Simulation summary

| compound | symmetry | system | theory | remark | result |
|---|---|---|---|---|---|
| free-standing (101) slab of polar orthorhombic (Pca21) ZrO₂ with 8 cation layers | - | polar axis along c, 5 H₂O adsorbed on each surface per 37 Å² cell | r2SCAN+rVV10 | the same calculation in HSE06 missed its lab check; it may have no barrier to the lower form; some molecules are loosely bound and turn easily; sensitive to the arrangement of H; only metastable; the k-mesh can miss a band edge | ionisation energy (from the bulk band edge, polarization's positive face) 4.61 eV; ionisation energy (from the bulk band edge, polarization's negative face) 8.19 eV |
| Si–H bond oxidation in SiH₂F-H by aqueous peracetic acid (PAA) | - | with 3 extra water molecules treated explicitly, 1 mol L⁻¹ etchant, oxidation via a multistep mechanism | r2SCAN-D4/SMD//B3LYP-D4 | this method missed its lab check; the change with temperature is unreliable | log10 of the Eyring rate per bond in s⁻¹ (80 °C, 1 mol/L of etchant) 5.6 |
| gas-phase dissociative electron attachment e⁻ + nBuNH2 → CH3CH2CH2CH2NH + H⁻ | - | parent molecule: butylamine | ωB97M-V//ωB97X-D3(BJ) | not checked against measurements | thermochemical threshold energy at 0 K 3.42 eV |
| Si | - | substitutional carbon dopant complexed with hydrogen at an interstitial site (C_Si–Hᵢ), charge 0, spin 1/2, about C3v symmetry, nucleus: H with 1 C at 1.12 Å, part of the defect, 2.14 Å from the atom with the most spin | PBEsol on HSE06 geometries | - | isotropic ¹H hyperfine coupling a -10.9 MHz; axial ¹H hyperfine coupling b (A∥ = a + 2b) 12.7 MHz; net spin on the atom (in its Voronoi cell) 0.104 electrons |
| H interstitial in amorphous Ga-Zn-O (Ga:Zn = 5:1) | - | averaged across samples | r2SCAN + transition-state theory | a learned potential made the glass; the activation energy is too high, to judge by measurements | log10 of the defect's diffusivity in cm²/s (at 100 °C, Fermi level at the conduction band minimum, with trapping at charge -1) -18.6; log10 of the defect's diffusivity in cm²/s (at 200 °C, Fermi level at the conduction band minimum, with trapping at charge -1) -15.0; log10 of the defect's diffusivity in cm²/s (at 300 °C, Fermi level at the conduction band minimum, with trapping at charge -1) -12.6; log10 of the defect's diffusivity in cm²/s (at 400 °C, Fermi level at the conduction band minimum, with trapping at charge -1) -10.9 |
| indium gallium zinc oxide InGaZnO₄ | P2/m, #10 | oxygen–zinc divacancy (VO–VZn), chemically ordered cations, lowest-energy relaxed structure in each charge state | HSEsol | not checked against measurements | transition level above valence band (+2/+1) 0.92 eV; pressure coefficient of the transition level's height above the valence band (+2/+1) -10 meV/GPa; pressure coefficient of the transition level's depth below the conduction band (+2/+1) 33 meV/GPa |
| Lu₆Ni₂Sn intermetallic | Immm, #71 | r2SCAN-optimized geometry with lattice parameters a < b < c | LAK + Boltzmann transport with a constant mean free path | not checked against measurements | transverse orbital magnetoresistance Δρ/ρ (averaged over three axes, with field times mean free path at 100 T nm) 4.1 %; transverse orbital magnetoresistance Δρ/ρ (averaged over three axes, with field times mean free path at 1000 T nm) 100 %; longitudinal orbital magnetoresistance Δρ/ρ (averaged over three axes, with field times mean free path at 100 T nm) 1.7 %; longitudinal orbital magnetoresistance Δρ/ρ (averaged over three axes, with field times mean free path at 1000 T nm) 27 % |
| wurtzite ZnO doped with 25% Be on the cation sites | - | (0001)-oriented film at -3% biaxial strain, single Zn₃₆Be₁₂O₄₈ special quasirandom structure | PBEsol | the same calculation in r2SCAN+rVV10 missed its lab check | optical permittivity perpendicular to c 4.27; optical permittivity along c 4.50 |
| SiPh(OMe)3 adsorbed on α-cristobalite SiO2(101) with 2.4 OSiMe3 and 2.4 OH per nm² | - | 0.61 intact molecules per nm² | RPBE-D3//r2SCAN+rVV10 | not checked against measurements; one of several forms of this termination | adsorption energy (negative if bound) -0.74 eV |
| non-crystalline In–Ga–Zn oxide with [In]:[Ga]:[Zn] = 1:2:1 | - | Ga atom (bonded to 4 O; 1.95 Å from the defect) at an O vacancy (charge +2; the missing O was bonded to 1 In and 2 Ga; nearest metals Ga at 2.0 Å, In at 2.4 Å, Ga at 2.6 Å, Zn at 2.6 Å and In at 3.2 Å) | r2SCAN | not checked against measurements; a learned potential made the glass; includes a lasting rearrangement of the glass; without the cell's charged background, about 0.2 eV higher per unit of positive charge; with the core hole its sign may differ | initial-state Ga 1s binding-energy shift (relative to its element's mean in the defect-free film) 0.09 eV; initial-state Ga 1s binding-energy shift (relative to the same atom without the defect) 0.09 eV |
| CH₃OH* → CH₃O* + H* on Co(0001) | - | - | harmonic transition-state theory on rev-vdW-DF2 | this method missed its lab check on barriers | log10 of the forward rate constant in s⁻¹ (200 °C) 6.4; log10 of the forward rate constant in s⁻¹ (300 °C) 7.6; log10 of the forward rate constant in s⁻¹ (400 °C) 8.4; log10 of the backward rate constant in s⁻¹ (300 °C, per site at unit coverages) 0.7; log10 of the reaction probability per collision from the gas (300 °C) -3.7 |
| CH₃CH(CH₃)NC(CH₃)NC(CH₂)CH₃ adsorbate on Ni-terminated δ-Ni₂Si(100) (lattice axes b < a < c) | - | - | rev-vdW-DF2 | - | net Bader charge on the adsorbate -0.77 e; work function change on adsorption (one adsorbate per 1.57 nm²) -1.00 eV; highest harmonic wavenumber of the adsorbate 3080 cm-1 |